Calculated properties

1. LaAt3, I_At (2-fold site) in a sheet, 1-in-24 replacement: DFT (PBEsol) electron affinity χ 3.66 eV